Computed values

A (101)-oriented surface of tetragonal ScTa2Ga4 (space group I4/mmm) (t_film = 8.4 Å) was studied in r²SCAN, where its density of states N(E) averaged over approximately E_F ± 0.2 eV equals 0.604 states/eV per atom.
Within HSE, a (11-20)-oriented surface of trigonal FeCo3Ni2 (space group P3m1) (t_film = 7.4 Å) is found to have a density of states N(E) averaged over approximately E_F ± 0.2 eV of 0.228 states/eV per atom, an electron spin polarization in an energy window around E_F of 20.13 % and a maximum atom-resolved spin moment of 3.377 μB.
Within GGA-PBEsol, a (100)-oriented surface of tetragonal VZnGa2 (space group I-4m2) (t_film = 5.4 Å) is found to have a density of states N(E) averaged over approximately E_F ± 0.2 eV of 0.778 states/eV per atom, an electron spin polarization in an energy window around E_F of -13.19 % and a maximum atom-resolved spin moment of 1.852 μB.
Within r²SCAN, a (110)-oriented surface of tetragonal Nb2MnPd (space group P4/mmm) (t_film = 6.1 Å) (remark: doubtful) is found to have a density of states N(E) averaged over approximately E_F ± 0.2 eV of 0.539 states/eV per atom.
Within r²SCAN, a (010)-oriented surface of orthorhombic La5Sn2Ge (space group Pbam) (t_film = 6.3 Å) is found to have a density of states N(E) averaged over approximately E_F ± 0.2 eV of 1.155 states/eV per atom.
monoclinic Zr2Nb2C3 (space group C2/m) was studied in GGA-PBEsol, where its density of states N(E) averaged over approximately E_F ± 0.2 eV equals 0.306 states/eV per atom.
tetragonal SrCuAsF (space group P4/nmm) was studied in GGA-PBEsol, where its density of states N(E) averaged over approximately E_F ± 0.2 eV equals 0.374 states/eV per atom.
A (010)-oriented surface of orthorhombic TiAl2 (space group Pmmn) (t_film = 5.6 Å) was studied in r²SCAN, where its density of states N(E) averaged over approximately E_F ± 0.2 eV equals 0.884 states/eV per atom.
Within WC, the (111) surface of Nb (space group Fd-3m) (15.4 Å film) (remark: doubtful) is found to have a density of states N(E) averaged over approximately E_F ± 0.2 eV of 0.954 states/eV per atom.
A (100)-oriented surface of orthorhombic Sc2Zn (space group Pnma) (t_film = 12.3 Å) was studied in r2SCAN-L, where its density of states N(E) averaged over approximately E_F ± 0.2 eV equals 0.877 states/eV per atom.
Within LDA, a (100) film of HfAu4Ga (~7 Å thick ({110} of the parent tetragonal lattice), outermost Au replaced by Ag) is found to have a density of states N(E) averaged over approximately E_F ± 0.2 eV of 0.526 states/eV per atom.
Within HISS, a (001)-oriented surface of triclinic Cu7GaAl4 (space group P-1) (t_film = 12.6 Å) is found to have a density of states N(E) averaged over approximately E_F ± 0.2 eV of 0.246 states/eV per atom.
Within r²SCAN, a (110)-oriented surface of tetragonal ZrNb4Mn5 (space group P4/mmm) (t_film = 8.6 Å) is found to have a density of states N(E) averaged over approximately E_F ± 0.2 eV of 0.616 states/eV per atom, an electron spin polarization in an energy window around E_F of -35.20 % and a maximum atom-resolved spin moment of 3.185 μB.
Within GGA-PBEsol, the (11-20) surface of Ta3MoGa2C2 (space group P3m1) (4.6 Å film) is found to have a density of states N(E) averaged over approximately E_F ± 0.2 eV of 0.582 states/eV per atom.
Within GGA-PBEsol, a (110)-oriented surface of tetragonal TiCo8 (space group I4/mmm) (t_film = 10.5 Å) is found to have a density of states N(E) averaged over approximately E_F ± 0.2 eV of 1.134 states/eV per atom, an electron spin polarization in an energy window around E_F of -67.21 % and a maximum atom-resolved spin moment of 1.623 μB.
Within GGA-PBEsol, a (110) film of TiTa2Ru4Al (ca. 9 Å thick, outermost aluminum exchanged for iridium) is found to have a density of states N(E) averaged over approximately E_F ± 0.2 eV of 0.729 states/eV per atom.
Within r2SCAN-L, tetragonal MgSc4Ag (space group P4/mmm) is found to have a density of states N(E) averaged over approximately E_F ± 0.2 eV of 1.764 states/eV per atom.
tetragonal Ta8W (space group I4/mmm) was studied in mBEEF, where its density of states N(E) averaged over approximately E_F ± 0.2 eV equals 1.215 states/eV per atom.
Within r²SCAN, a (110) film of Ba2SrZn (film thickness ~8 Å) is found to have a density of states N(E) averaged over approximately E_F ± 0.2 eV of 1.234 states/eV per atom.
Within GGA-PBEsol, a (010)-oriented surface of orthorhombic Al2VO5 (space group Cmcm) (t_film = 9.3 Å) is found to have a density of states N(E) averaged over approximately E_F ± 0.2 eV of 0.416 states/eV per atom, an electron spin polarization in an energy window around E_F of 99.01 % and a maximum atom-resolved spin moment of 1.161 μB.
tetragonal TaRhNiZn (space group I-4m2) was studied in r2SCAN+rVV10, where its density of states N(E) averaged over approximately E_F ± 0.2 eV equals 0.487 states/eV per atom and its average Fermi velocity equals 1.732 10⁵ m/s.
tetragonal UIr2Si2 (space group P4/nmm) was studied in rVV10 (remark: not the ground state), where its density of states N(E) averaged over approximately E_F ± 0.2 eV equals 1.323 states/eV per atom, its electron spin polarization in an energy window around E_F equals 64.84 % and its maximum atom-resolved spin moment equals 1.213 μB. Experimentally, UIr2Si2 (P4/nmm) has an ordered moment of 0.1 μB (CaBe2Ge2 type, for U, neutron diffraction).
Within r2SCAN+SOC, a (10-10)-oriented surface of hexagonal CaY2Ag6 (space group P6/mmm) (t_film = 21.0 Å) is found to have a density of states N(E) averaged over approximately E_F ± 0.2 eV of 0.648 states/eV per atom.
A (001)-oriented surface of monoclinic Ba3AuAg3 (space group C2/m) (t_film = 15.9 Å) was studied in r2SCAN+SOC, where its density of states N(E) averaged over approximately E_F ± 0.2 eV equals 0.582 states/eV per atom.